According to r2SCAN+rVV10, the band of the O-H stretch of weakly hydrogen-bonded OH bonded to Si (the lower in wavenumber of 2 such; one mode per cell) at the reacting site after the step O-H* + BCl3 → O-BCl2* + HCl on α-cristobalite SiO2(101) surface with 4.9 single silanol groups per nm² (1.6 nm² surface cell) (remark: such values missed their lab check in r2SCAN+rVV10; the product may have lower forms; rough for a hydrogen-bonded group) has an anharmonic wavenumber (Morse estimate) of 3482 cm-1.